First-principles data

| crystal | symmetry | case | functional | remark | result |
|---|---|---|---|---|---|
| ordered MgS₀.₅Te₀.₅ | P3m1 | biaxially strained by +2.4% in the (112̄0) plane, cell otherwise fixed | DFT-PBE | without LO-TO splitting | top zone-centre optical mode 311 1/cm |
| C4 Ge4 Pb1 Si7 | P3m1 | external pressure of 5 GPa | PET-OMat-S (machine-learned potential) | - | atomic volume 15.1 Å3/atom |